DFT results

Compound; Symmetry; System; Theory; Remark; net spin moment [μB/atom]
Pu4O4I3Cl; I4mm; -; HSE; -; 1.67
Cs2LiFeCl6; Fm-3m; -; HSE12s; not the ground state; 0.50
Mn2CoSb; F-43m; (110) surface, 6.3 Å film; GGA-PBEsol; doubtful; 1.34
ZnNi₅Pt₆; Immm; -; GGA-PBEsol; -; 0.40